According to r²SCAN, Y3PtPd2Sn3 in P-62m, no. 189 has a volume of 21.7 A^3/atom. According to r²SCAN, the point defect Br_i× in Sr2H2BrI in P4mm, no. 99 (supercell size: 24 atoms) has a cell spin magnetic moment of 1 Bohr magnetons and a maximum site-projected spin moment of 0.059 Bohr magnetons. At the HSE06 level, a sheet of CrSeBr in P3m1 (1 layer) (remark: doubtful) shows an EA of 3.91 eV. According to PET-OMat-S (machine-learned potential), a LaAg2Zn(11-20) slab in R-3m, no. 166 (6.9 Å thick film) has a surface formation energy of 0.78 J m⁻². According to GGA-PBEsol, HfZn3Ga3 in R-3m, no. 166 has a density of states N(E) averaged over approximately EF ± 0.4 eV of 0.293 states/eV per atom, a G_VRH of 51.05 GPa, a VRH Young's modulus of 128.5 GPa, a C11 of 189.4 GPa, a C12 of 57.85 GPa and a C13 of 38.45 GPa. At the EAM (force field) level, TiFePt2 in I4/mmm, no. 139 (remark: without LO-TO splitting) shows a top zone-centre optical mode of 275 1/cm. At the WC level, Hf2Nb16C15 in P1, no. 1 (dopants close together) (remark: doubtful: it includes the strain energy of another functional's geometry) shows a pair interaction energy (negative = attractive) of 0.140 eV. At the r²SCAN level, a MgLa2NbO6(11-20) slab in R-3, no. 148 (8.6 Å thick film) shows a density of states N(E) averaged over approximately EF ± 0.2 eV of 0.321 states/eV per atom. According to GGA-PBEsol, a K2HgCl4(010) slab in C2/m, no. 12 (6.2 Å thick film) has an EA of 3.42 eV. According to r²SCAN+D3(BJ)-ATM, the point defect Cu_Zn in TiAu3Zn2 in P4/mmm, no. 123 (substitution level 1/8) has a density of states N(E) averaged over approximately EF ± 0.4 eV of 0.427 states/eV per atom, a spin polarization near EF of 14.96 %, a cell spin magnetic moment of 4.144 Bohr magnetons and a maximum site-projected spin moment of 0.864 Bohr magnetons. According to HSE06, the point defect Cl_I in CsGeBrI2 in P1, no. 1 (substitution level 1/14) has a computed widest DOS gap near the Fermi level EF of 1.552 eV and a computed gap between the highest occupied and lowest unoccupied levels of 1.552 eV. According to rev-vdW-DF2, a sheet of ScSbS3 in P21/m, no. 11 (2-layer-thick film) has an IP of 5.80 eV. According to TM, V2NiSi2 in C2/m, no. 12 (remark: doubtful: it includes the strain energy of another functional's geometry) has a formation enthalpy of -0.60 eV atom⁻¹. According to HISS, a LaZr2Sn(001) slab in Cmcm, no. 63 (6.6 Å thick film) has a density of states N(E) averaged over approximately EF ± 0.2 eV of 0.956 states/eV per atom. At the GGA-PBEsol level, an YbCr2Si2(100) slab in I4/mmm, no. 139 (5.6 Å thick film) (remark: doubtful) shows a net spin moment of 0.46 μB/atom. At the r²SCAN level, H substituting for O (site 4 of 6) in P2WO8 in P-1 (1 in 32) shows a computed widest DOS gap near the Fermi level EF of 2.203 eV and a computed gap between the highest occupied and lowest unoccupied levels of 0.000 eV. At the rev-vdW-DF2 level, a sheet of arsenic dioxide in Pnma, no. 62 (1-layer slab) shows an IP of 8.78 eV. At the HSE06 level, TiW6 in R-3m, no. 166 shows a density of states N(E) averaged over approximately EF ± 0.4 eV of 0.371 states/eV per atom. According to GGA-PBEsol, the point defect V_Ra× in Ra2ScWO6 in Fm-3m, no. 225 (supercell size: 40 atoms) has a density of states N(E) averaged over approximately EF ± 0.4 eV of 0.200 states/eV per atom. At the PET-MAD-S 1.6 (machine-learned potential) level, Sc5CNCl7 in Cm, no. 8 (intermediate defect pair) shows a pair interaction energy (negative = attractive) of 0.369 eV. At the r²SCAN level, a FeNi4Al(100) slab in C2/m, no. 12 (11.4 Å thick film) (remark: doubtful: it includes the strain energy of another functional's geometry) shows a surface formation energy of 2.41 J m⁻². According to r²SCAN, a PdNiGeSi(010) slab in Pmc21, no. 26 (17.8 Å thick film) has a mean NN distance of 2.359 angstrom, a slab thickness d between the centres of the outermost atoms of 16.71 angstrom and a separation of the closest pair of atoms of 2.295 angstrom. At the r²SCAN+rVV10 level, a KBiSSe(11-20) slab in R3m, no. 160 (10.4 Å thick film) shows an EA of 3.07 eV. At the r²SCAN level, a RbScHgBr6(11-20) slab in P312, no. 149 (14.1 Å thick film) shows a computed VBM–CBM gap of 2.73 eV.